DFT results

An As–Ga defect pair (As_Ga–Ga_As) in zinc-blende GaAs (charge -1, spin 1/2, about C3v symmetry, nucleus: As with 1 Ga at 2.49 Å and 3 As at 2.52 to 2.53 Å, part of the defect, 2.52 Å from the atom with the most spin) was studied in PBEsol on HSE06 geometries (remark: this charge is never the stable one), where its ⁷⁵As NQCC equals -148 MHz and its spin-up minus spin-down electron count in the atom's Voronoi cell equals 0.142 electrons.